DFT results

DD-PBE0 on HSE06 geometries gives a Si atom occupying an In lattice site adjacent to an In vacancy in zinc blende InP in F-43m (charge -1, spin 1/2, about C1 symmetry, nucleus: P with 4 In at 2.56 to 2.60 Å, 4.05 Å from the atom with the most spin) (remark: the isotropic part lacks core polarization) an isotropic ³¹P hyperfine coupling a of 30.8 MHz and an axial ³¹P hyperfine coupling b (A∥ = a + 2b) of 16.2 MHz.